DFT results

formula	case	method	remark	result
outward carbon transport at the (110)-oriented tungsten surface	1.8 C/nm², subsurface (≤ 2.15 Å deep) → surface, most stable site of each	RPBE + harmonic transition-state theory on rescaled rev-vdW-DF2 geometries and vibrations	-	log₁₀ k (T = 200 °C, k in s⁻¹) 3.2; log₁₀ k (T = 300 °C, k in s⁻¹) 4.9; log₁₀ k (T = 400 °C, k in s⁻¹) 6.1
gas-phase dissociation ZnEt2(OMe2)⁺ → ZnEt(OMe2) + C2H5⁺	-	ωB97M-V//ωB97X-D3(BJ)	not checked against measurements	energy of dissociation at 0 K 3.55 eV
Pd(C₃H₄N₂)(OH)(H₂O)₂⁺ (aq)	square planar, singlet, ligand bound by 1 ring N, protonated at ring N; ligand, in any protonation state: imidazole	B3LYP-D4/C-PCM with no outer waters	-	bond distance between the palladium centre and the N donor in the ligand ring 1.988 Å; Pd–OH bond length 1.961 Å; d_min(Pd–OH2) 2.104 Å; greatest palladium–oxygen bond length to an aqua ligand 2.113 Å
C54 TiSi2(001) / fcc Rh(111) junction	listed from the bottom up, matched at 1:3 surface cells, strained by up to 1.3%, close-packed rows parallel, with a the shortest axis and c the longest	r²SCAN	an idealized interface	interlayer spacing (between the lower TiSi2 and the upper Rh) 2.00 Å; smallest nearest-neighbour Si–Rh separation between the lower TiSi₂ and upper rhodium crystals 2.33 Å; smallest nearest-neighbour Ti–Rh separation between the lower TiSi₂ and upper rhodium crystals 2.52 Å
sphalerite zinc selenide	P on the Zn site (P_Zn)	DD-RSH-CAM	-	emission linewidth at 300 K for hole capture by the 0 charge state 0.52 eV
Si interstitial embedded within the layer of free-standing monolayer MoSi₂N₄	-	rev-vdW-DF2	-	stable charge state at midgap Fermi level 0.00 e
gadolinium- and titanium-doped Pca2_1 ZrO₂ with the two dopants on 6.25% and 3.12% of the cation sites respectively and 1.56% of the O sites vacant for charge compensation	stress-free, one Zr₂₉Gd₂TiO₆₃ SQS, homogeneous ferroelectric reversal, oxygen shifting across the cation planes via the Pbcm phase	r2SCAN+rVV10	4f levels left out	average volume per cation in the transition-state structure 33.62 Å3; calculated bandgap (at the transition state) 3.38 eV
aqueous cleavage of the Si-Ge bond of Si(OSiH3)2(GeH3)-GeH3 (a cluster model of SiGe under its native oxide) by F⁻	microsolvated by 3 extra waters, 1 mol/L etchant, associative route, not the most favorable path found	r2SCAN-D4/SMD//B3LYP-D4	this method missed its lab check; ωB97M-V's barriers for Ge and SiGe are far above those from measured etch rates	overall free-energy barrier ΔG‡ (25 °C, largest climb from the reactants or any earlier minimum) 42.5 kJ/mol
amorphous indium zinc oxide with an atomic In:Zn ratio of 1:3	O atom (neighbours Zn at 1.85 Å (which has 4 O), Zn at 1.86 Å (4 O), In at 2.02 Å (6 O); 3.45 Å from the defect) at an O vacancy (charge +2; the missing O was bonded to 4 Zn; nearest metals Zn at 2.4 Å, Zn at 2.5 Å, Zn at 2.6 Å, Zn at 2.6 Å and Zn at 3.3 Å)	LAK with a full core hole on r2SCAN geometries	such values missed their lab check; a learned potential made the glass; includes a lasting rearrangement of the glass	O K-edge XAS onset shift vs. the same atom in the defect-free structure -0.64 eV; O K-edge XAS centroid shift vs. the same atom in the defect-free structure 0.07 eV
an isolated pair of neutral B and Kr atoms	lowest electronic state found, relative to the separate atoms	scalar-relativistic CCSD(T)	not checked against measurements	pair interaction energy at an interatomic distance of 1.5 Å 6.010 eV; pair interaction energy at an interatomic distance of 1.6 Å 4.260 eV; pair interaction energy at an interatomic distance of 1.8 Å 2.293 eV; pair interaction energy at an interatomic distance of 2 Å 1.306 eV; pair interaction energy at an interatomic distance of 2.2 Å 0.747 eV; pair interaction energy at an interatomic distance of 2.4 Å 0.414 eV
EtNH2 adsorbed on Ir(111), with a quarter layer of O in fcc hollows (2×2)	non-dissociative adsorption, θ = 0.98 nm⁻²	vdW-DF2	-	shortest bond from adsorbate N to surface Ir 2.25 Å
Mg/Hf co-substituted wurtzite GaN with cation-site fractions of 8.33% Mg and 8.33% Hf	(0001) film, -2% epitaxial strain, one Ga₄₀Mg₄Hf₄N₄₈ SQS supercell, single-domain state	r²SCAN	not checked against measurements	second-order elastic constant C11 349 GPa; second-order elastic constant C12 157 GPa; second-order elastic constant C13 112 GPa; second-order elastic constant C33 361 GPa; second-order elastic constant C44 80 GPa